With revPBE, we obtain for the (110) surface of rock-salt NaCl in Fm-3m (7.9 Å film) (remark: doubtful: it includes the strain energy of another functional's geometry) a surface energy σ of 0.23 J m-2. When NaCl (Fm-3m) is measured, the surface energy is 0.3 J/m² (single crystal). Calculations on the rock-salt SrO(110) surface (t$_{film}$ = 7.2 Å) with DFT-LDA yield a surface energy σ of 1.32 J m-2. With DFT-LDA, we obtain for the (010) surface of TiNiS2 in Imm2 (5.6 Å film) (remark: doubtful: it includes the strain energy of another functional's geometry) a surface energy σ of 2.13 J m-2. Calculations on the Al$_3$Co(110) surface in P4/mmm, tetragonal (t$_{film}$ = 7.8 Å) with DFT (PBEsol) yield a surface energy σ of 1.82 J m-2. Calculations on the LaLu(11$\bar{2}$0) surface in P$\bar{6}$m2, hexagonal (t$_{film}$ = 7.1 Å) with DFT (PBEsol) yield a surface energy σ of 0.95 J m-2. Calculations on the NiMnTe$_2$(11$\bar{2}$0) surface in R$\bar{3}$m, rhombohedral (t$_{film}$ = 5.7 Å) with AM05 (remark: doubtful: it includes the strain energy of another functional's geometry) yield a surface energy σ of 0.72 J m-2. With DFT (PBE), we obtain for the AlGa$_2$P$_3$(100) surface in I$\bar{4}$m2, tetragonal (t$_{film}$ = 7.7 Å) (remark: doubtful: it includes the strain energy of another functional's geometry) a surface energy σ of 0.82 J m-2. With DFT (PBE), we obtain for the ordered Ga$_{0.25}$Al$_{0.75}$N(100) surface in Pmn2$_1$, orthorhombic (t$_{film}$ = 6.3 Å) (remark: doubtful: it includes the strain energy of another functional's geometry) a surface energy σ of 2.11 J m-2.